First-principles data

AlBN$_{2}$ in P$\bar{4}$m2 by PBE+D3(BJ) (remark: doubtful) -> hole mass (harmonic mean over directions) 0.722 m_e
Ga$_{2}$AlAs$_{3}$ in I$\bar{4}$m2, +2.25% axial strain along [100] at fixed cross-section by PBEsol -> hole mass (harmonic mean over directions) 0.109 m_e, energy relative to the unstrained cell 4.585 meV/atom, uniaxial stress, positive in tension 2.836 GPa